First-principles data

LDA gives TiRuFeGe [F-43m, no. 216] (remark: doubtful: it includes the strain energy of another functional's geometry) an E_form of -0.6 eV atom⁻¹. PBEsol+SOC gives Mo substituting for Mg in MgVO3 [Cmcm, no. 63] (x_Mo = 25%) a net spin magnetization integrated over the cell of 6.003 Bohr magnetons, a max. atomic spin moment ms of 1.915 Bohr magnetons and a maximum absolute local orbital moment of 0.028 Bohr magnetons.